formula & symmetry & case & theory & Bader charge of one Zr atom 3.1 Å from the defect center [e] & Bader charge of one Zr atom 3.2 Å from the defect center [e] & mean Bader charge per atom for 2 O atoms lying 3.3 Å from the defect center [e] & Bader charge of one Zr atom 3.3 Å from the defect center [e] & mean Bader charge per atom for 2 O atoms lying 3.6 Å from the defect center [e] & Bader charge of one O atom 3.7 Å from the defect center [e] \\
\hline
monoclinic ZrO2 & P21/c & Al on Zr's site next to a vacancy of O, charge +1, on the O site with 3 Zr at 2.05 to 2.16 Å & DFT-r2SCAN & 2.62 & 2.66 & -1.33 & 2.60 & -1.33 & -1.33 \\